Task: estimate the DFT (PBEsol) result for RuW2N3 [Cm].
Answer: volume 10.5 Å³ per atom